First-principles data

formula	system	functional	result
the transition state of the gas-phase ligand exchange SiH2ClCH3 + Al(CH3)3 → SiH2(CH3)2 + Al(CH3)2Cl	singlet path	ωB97X-D3(BJ)	Al-Cl distance (forming bond) 2.29 Å; Al-Cl Mayer bond order (forming bond) 0.59
bimolecular gas-phase abstraction step GeH<sub>3</sub> + Al(CH<sub>3</sub>)<sub>2</sub>Cl → GeH<sub>3</sub>Cl + Al(CH<sub>3</sub>)<sub>2</sub>	-	ωB97X-D3(BJ)	Al-Cl distance (reacting bond in the first reactant) 2.11 Å; Al-Cl Mayer bond order (reacting bond in the first reactant) 1.14; Hirshfeld charge on the Al in the first reactant 0.58 e
the product complex of the gas-phase ligand exchange In(CH3)Cl2 + Al(CH3)3 → In(CH3)2Cl + Al(CH3)2Cl	singlet	ωB97X-D3(BJ)	Al-Cl distance (bond that the reaction forms) 2.29 Å; Al-Cl Mayer bond order (bond that the reaction forms) 0.67